DFT results

compound	symmetry	theory	calculated excess of the least direct gap over the band gap in GLLB-SC [eV]
Al2Ti2GeO9	C2/c	GLLB-SC	0.15
RhSbSe	P213	GLLB-SC	0.34
Ag2MgGeS4	I-42m	GLLB-SC	0.00